Calculated properties

At the MACE-MPA-0 (machine-learned potential) level, the trigonal CoNiAl(112̄0) surface (space group P3m1, #156) (6.5 Å film) shows a γ_surf of 1.83 J m⁻².
According to MACE-MPA-0+D3(BJ) (machine-learned potential), the (11-20) surface of MgZnSSe (space group P3m1) (10.1 Å film) has a γ_surf of 0.53 J m⁻².
At the PET-OMat-S+D3(BJ) (machine-learned potential) level, a neutral Se vacancy (next to 3 Tl) in TlGaSSe (space group P3m1) (32-atom cell, from the pure elements) shows a ΔEf of 0.96 eV.
At the HSE06@PBE level, the tetragonal Na₂BrF(110) surface (space group P4/mmm, #123) (14.0 Å film) shows a calculated E_gap of 5.95 eV.
At the MACE-MPA-0 (machine-learned potential) level, rhombohedral Mo₃CP₂ (space group R32, #155) shows an atomic volume of 12.8 Å³/atom.
According to hybrid DFT (HSE06), B_Ge (next to 6 Te) in trigonal SnGe₂SeTe₂ (space group P3m1, #156) (12.5% B) has a calculated E_gap (HOMO-LUMO) of 0.167 eV, a net magnetic moment of the simulation cell (spin only) of 1 μ_B and a highest spin moment of any atom of 0.227 μ_B.
At the PET-MAD-S 1.6 (machine-learned potential) level, the tetragonal Zr₄CP₄(100) surface (space group I4/mmm, #139) (9.2 Å film) shows a γ_surf of 0.85 J m⁻².
At the DFT (PBE) level, As_P in tetragonal Pd₈PI (space group P4̄, #81) (1 in 4) shows a substitutional energy of 0.79 eV.
At the WC level, the tetragonal Zn₄Se₂TeS(100) surface (space group I4̄2m, #121) (11.4 Å film) shows an electron affinity of 3.95 eV.
At the GFN1-xTB (tight binding) level, neutral Oᵢ in hexagonal GeSiC₂ (space group P6₃mc, #186) (32-atom cell) shows a calculated widest gap in the density of states around EF of 2.606 eV and a calculated E_gap (HOMO-LUMO) of 2.606 eV.
At the optB86b-vdW level, monoclinic Zr₃TaSe₈ (space group P2/m, #10) (remark: doubtful: it includes the strain energy of another functional's geometry) shows a ΔHf of -1.21 eV atom⁻¹.
At the rigid-ion Morse (force field) level, GeSiO4 (space group C2/m) (remark: doubtful: it relaxed to a cell whose proportions differ from the given one's by over 8%) shows an atomic volume of 9.7 Å³/atom.
At the DFT (PBEsol) level, F substituting for O (next to 3 Al and 1 Mg) in MgZnAl4O8 (space group F-43m) (1 in 16) shows an a of 8.185 Å, an avg. dopant–NN distance (4 neighbors) of 2.096 Å and a lattice volume change on a per-atom basis of 3.134 %.
At the rev-vdW-DF2 level, orthorhombic Ba₄BiP (space group Cmcm, #63) shows a near-Fermi-level density of states (DOS, window half-width ≈ 0.4 eV) of 0.552 states/eV per atom and a maximum zone-centre phonon frequency ω_max of the modelled cell of 166.6 cm⁻¹.
At the PET-OMAD-S (machine-learned potential) level, the hexagonal TaMoCN(112̄0) surface (space group P6̄m2, #187) (9.0 Å film) shows a γ_surf of 1.40 J m⁻².
According to LDA+SOC, an ultrathin sheet of rhombohedral GaAlO₃ (space group R3m, #160) (3 layers) (remark: doubtful) has a WF of 8.66 eV.